First-principles data

compound	space group	case	method	ΔE_sub [eV]
TaAlB	C2/c	Cl substituting for B, 1 in 10	r²SCAN	6.18